Compound; Symmetry; System; Theory; Remark; Surface energy [J/m2]; expt.
Ge2ScSbTe5; Cm; (010) facet, 5.9 Å film; PBE; doubtful: it includes the strain energy of another functional's geometry; 0.07; -
CoNi3Si2; P21/m; (010) facet, 7.3 Å film; LDA; doubtful: it includes the strain energy of another functional's geometry; 2.68; -
Ni; Fm-3m; (111) surface, 13.8 Å film; LDA; -; 2.49; Ni (Fm-3m): mean surface energy 2.28 J/m² (solid-vapor surface)
BaZrPI; R3m; (11-20) facet, 4.1 Å film; PET-OMat-S (machine-learned potential); -; 0.50; -
β-Si3N4; P63/m; (0001) facet, 5.9 Å film; PBE; -; 2.57; Si3N4 (phase not stated): mean surface energy 1.8 J/m² (clean powder surface)
CdMnTe2; P-3m1; (10-10) surface, 7.3 Å film; PBE; not the ground state; 0.23; -
ordered Ga0.5In0.5N; R-3m; (10-10) facet, 3.6 Å film; PBEsol; -; 1.72; -
ilmenite-type LiNbO3; R-3; (0001) facet, 18.9 Å film; PBEsol; -; 0.28; -
alpha-quartz BeF2; P3121; (0001) surface, 12.2 Å film; PBEsol; -; 0.88; -
MgZn2Te3; Imm2; (100) facet, 6.5 Å film; WC; doubtful: it includes the strain energy of another functional's geometry; 0.41; -
wurtzite CuCl; P63mc; (11-20) surface, 7.4 Å film; PBE+D3(BJ); doubtful: it includes the strain energy of another functional's geometry; 0.23; -
Ti3Mo4; C2/m; (110) facet, 8.5 Å film; PBE; -; 2.56; -
YSc2N3; P-3m1; (10-10) facet, 11.3 Å film; PET-OMat-S (machine-learned potential); -; 2.65; -
NbMn; Cmmm; (010) facet, 13.4 Å film; PBEsol; -; 2.25; -
SrCaOsH6; F-43m; (110) facet, 7.8 Å film; r²SCAN; -; 0.83; -
zinc-blende CuBr; -; (110) facet, 4.0 Å film; PBE; -; 0.05; -
Ga6PAs5; Cm; (010) facet, 6.1 Å film; PBE+D3(BJ); doubtful: it includes the strain energy of another functional's geometry; 0.85; -
LaIn3; Pm-3m; (111) facet, 13.9 Å film; PBE+D3(BJ); doubtful: it includes the strain energy of another functional's geometry; 0.96; -
ZrTiSi4; F222; (110) surface, 6.4 Å film; MACE-MPA-0 (machine-learned potential); -; 1.93; -
TiNbRu2; P4/mmm; (110) facet, 8.7 Å film; r²SCAN; doubtful: it includes the strain energy of another functional's geometry; 2.40; -
WMo; Cmmm; (010) surface, 4.5 Å film; EAM (force field); -; 2.37; -
ordered Si1.5Sn0.5C; P3m1; (11-20) facet, 7.0 Å film; r²SCAN; -; 0.81; -
Ba2LaNbO6; C2/m; (010) facet, 9.1 Å film; PBEsol; -; 1.14; -
PtNiSi; F-43m; (110) facet, 5.8 Å film; PET-OMat-S (machine-learned potential); -; 1.47; -